AgIn4GaSe8 (space group P-42m) by HSE06 → calculated energy band gap 1.29 eV
AgN2HO6 (space group C2/c) by r2SCAN+rVV10 → calculated energy band gap 3.04 eV
K4Bi2O5 (space group P-1) by HSE06 → calculated energy band gap 3.69 eV
ZrCo3B2 (space group P6/mmm) by r²SCAN → calculated energy band gap 0.00 eV
RbTlSnF6 (space group P-31c) by HSE06 → calculated energy band gap 5.18 eV
C14H12Fe2N2O6 (space group P21/c) by r2SCAN+rVV10 → calculated energy band gap 2.54 eV
LiCaP (space group Pnma) by HSE06 → calculated energy band gap 2.03 eV
Tl2CuAsO4 (space group P21) by HSE06 → calculated energy band gap 2.88 eV
C8H4O8Pb2 (space group P-1) by HSE06 → calculated energy band gap 4.99 eV
CsBBr3 (space group Pnnm) by r2SCAN+rVV10 → calculated energy band gap 4.52 eV
InGeSe (space group R-3m) by GW (G₀W₀@r2SCAN) → calculated energy band gap 0.79 eV
Tl2UTe3O12 (space group R-3m) by r²SCAN → calculated energy band gap 0.00 eV
BaTi6O13 (space group P-1) by HSE06 → calculated energy band gap 4.31 eV
La2CeN3 (space group C2/c) by r²SCAN → calculated energy band gap 0.00 eV
C12H9Cl2N5OZn2 (space group C2/c) by HSE06 → calculated energy band gap 4.22 eV
Li4Cr3Sn2V3O16 (space group P1) by r2SCAN+U → calculated energy band gap 0.89 eV